Computed values

When neodymium disulfide in P2₁/c (at 300 K) is calculated with DFT-r2SCAN, the cubic forces at classical thermal displacements percent of harmonic is 16, the four phonon percent of heat carrying phonons scattering is 5 and the tunnelling percent of conductivity is 5.
When scandium carbide (Sc₃C₄) in P4/mnc (at 300 K) is calculated with DFT-r2SCAN, the cubic forces at classical thermal displacements percent of harmonic is 15, the four phonon percent of heat carrying phonons scattering is 5 and the tunnelling percent of conductivity is 8.
We ran DFT-r2SCAN on neodymium yttrium sulfide (NdY₃S₆) in P2₁/m (at 300 K) and found that its cubic forces at classical thermal displacements percent of harmonic is 17, its four phonon percent of heat carrying phonons scattering is 4 and its tunnelling percent of conductivity is 7.
When K3VBr6 in R-3c (at 300 K) is calculated with r²SCAN+U+rVV10, the cubic forces at classical thermal displacements percent of harmonic is 25, the four phonon percent of heat carrying phonons scattering is 12 and the tunnelling percent of conductivity is 29.